Computed values

[SCAN] strontium calcium silver sulfide (SrCaAg4S4) (space group C2/m): theoretical smallest valence-to-conduction band gap at the same k-point = 1.136 eV